Q: What does r²SCAN+rVV10 give for zinc indium telluride (space group I-4)?
A: The lowest zone-center optical phonon frequency is 51 cm⁻¹, the highest phonon frequency at Γ with the non-analytical term correction is 194 cm⁻¹ and the maximum principal static relative permittivity is 11.9.